## C<sub>14</sub>H<sub>12</sub>O<sub>3</sub>N<sub>4</sub> (P2<sub>1</sub>), gap: HSE06, wavelength: 589, thickness: 500
r2SCAN+D4 with independent particles and HSE06's gap results
spread in the absorption edge across light polarizations: 0.72 eV
absorption coefficient at 589 nm: 0.00 per μm
maximum theoretical power conversion efficiency (PCE) of a solar absorber layer 500 nm thick: 9.3 %
high-frequency dielectric constant ε<sub>∞</sub> in the independent-particle approximation: 3.82

## MoYO<sub>3</sub> (Pnma), gap: HSE06, wavelength: 589, thickness: 500
r2SCAN+U with independent particles and HSE06's gap results
spread in the absorption edge across light polarizations: 0.07 eV
absorption coefficient at 589 nm: 0.00 per μm
maximum theoretical power conversion efficiency (PCE) of a solar absorber layer 500 nm thick: 3.6 %
high-frequency dielectric constant ε<sub>∞</sub> in the independent-particle approximation: 5.12
Abbe value: 16.4

## Al<sub>10</sub>MgO<sub>16</sub> (R3m), gap: HSE06, wavelength: 193, thickness: 500
r2SCAN with independent particles and HSE06's gap results
spread in the absorption edge across light polarizations: 0.15 eV
absorption coefficient at 193 nm: 0.00 per μm
maximum theoretical power conversion efficiency (PCE) of a solar absorber layer 500 nm thick: 0.0 %
high-frequency dielectric constant ε<sub>∞</sub> in the independent-particle approximation: 2.82
Abbe value: 81.8